| Compound | Space group | Case | Functional | Remark | Result |
|---|---|---|---|---|---|
| NiBe | Pm-3m | - | TASK | not checked against measurements; the lattice has imaginary phonons at 295 K in one or more functionals | ρ₀λ figure of merit in the constant-mean-free-path approximation 7.37 ×10⁻¹⁶ Ω m² |
| initially bare GaN(10-10), after adsorbing 9.1 HF per nm² | - | reaction HF(g) → HF(surface, split or whole), 0.99 nm² cell | HSE06//r2SCAN+rVV10 | not checked against measurements; a rebuilt layer, which a real surface needn't reach | avg. reaction energy, zero to current coverage -1.93 eV; ΔE_r averaged over the coverage interval starting at 6.1 nm⁻² and ending at this coverage -0.54 eV |
| amorphous InGaZnO_x (In/Ga/Zn molar ratio 2/1/1) | - | Ga atom (bonded to 4 O; 3.45 Å from the defect) at interstitial H (charge -1; as a hydroxyl; nearest metals In at 2.8 Å, In at 2.8 Å, In at 2.9 Å, In at 3.0 Å and In at 3.1 Å) | LAK on r2SCAN geometries | such values missed their lab check; a learned potential made the glass; it may ionize in a larger cell; metals trap two of the electrons, and in HSE06 such forms are almost never as stable as charge +1; includes a lasting rearrangement of the glass | NQCC C_Q for Ga-71 25.2 MHz |
| cubic Cu | Fm-3m | Ru impurity on the (111) surface, fcc-site adsorption of Ru on the 12.4 Å wide terraces of unreconstructed (557), A steps ({100} microfacets), 1 adatom per 7.6 Å of step | DFT (PBEsol) | - | magnetic moment on the Ru atom 2.0 μ_B |
| the reaction Co(iPr-amd)2(g) + Al(C2H5)3(g) → CoAl(s) + 2 CH3CN(g) + 8 C2H4(g) + 2 HCN(g) + 9/2 H2(g) | - | iPr-amd: N,N'-diisopropylacetamidinate | optB88-vdW//rev-vdW-DF2 | this method missed its lab check, putting depositions too far uphill | ΔE_elec of reaction 11.01 eV; reaction free energy at 200 °C with each gas at 1 bar -1.07 eV; reaction free energy at 300 °C with each gas at 1 bar -3.21 eV; reaction free energy at 400 °C with each gas at 1 bar -5.33 eV |
| gas-phase reaction VBr3 → VBr2 + Br | - | - | a collision-limit estimate on PBE0-D3(BJ) | not checked against measurements | log10 of an upper bound on the high-pressure rate constant in s⁻¹ at 200 °C -14.6; log10 of an upper bound on the high-pressure rate constant in s⁻¹ at 300 °C -9.3; log10 of an upper bound on the high-pressure rate constant in s⁻¹ at 400 °C -5.6 |
| 3C-SiC (F-43m) with Sb on 3.12% of the C sites (1.5×10²¹ cm⁻³) | - | periodic array of neutral dopants, at the undoped r2SCAN lattice, no spin-orbit coupling | LAK on r2SCAN geometries | not checked against measurements | electron–dopant coupling strength (RMS matrix element × cell volume, Δk = 1.44 Å⁻¹, 0.00 eV from the CB edge) 160 eV Å³ |
| barium-doped Hf0.5Zr0.5O2 in the polar Pca2_1 phase, Ba on 6.25% of cation sites with compensating V_O on 3.12% of O sites | - | (001) film, equibiaxial strain +2%, one SQS realization, cell contents Hf15Zr15Ba2O62 | DFT (PBEsol) | not checked against measurements | a-axis lattice parameter 5.392 Å; unit-cell parameter b 5.134 Å; c-axis lattice parameter 5.057 Å |